Simulation summary

According to PET-OMat-S (machine-learned potential), an ultrathin sheet of HfPt4S4Se6 [C2/m] (1 layer) (remark: doubtful: it includes the strain energy of another functional's geometry) has an enthalpy of formation of -0.6 eV/atom.

According to LAK, ScCuGa [Pnma] (remark: doubtful: it includes the strain energy of another functional's geometry) has an enthalpy of formation of -0.5 eV/atom.

At the DFT (PBEsol) level, MgCdS2 [Cm] shows an enthalpy of formation of -1.0 eV/atom.

At the MACE-MPA-0 (machine-learned potential) level, ordered ZnSn0.5Si0.5N2 [Pmn2_1] shows an enthalpy of formation of -0.4 eV/atom.

At the DFT (PBEsol) level, Ba4Cu4Co2O4SeS3 [Amm2] shows an enthalpy of formation of -1.4 eV/atom.

At the MACE-MPA-0 (machine-learned potential) level, FeCo4Ni2 [R3m] shows an enthalpy of formation of 0.0 eV/atom.

At the DFT (PBEsol) level, PtCu4 [I4/m] shows an enthalpy of formation of -0.1 eV/atom.

At the SevenNet-0 (machine-learned potential) level, CdIn2Sn6 [Immm] shows an enthalpy of formation of 0.0 eV/atom.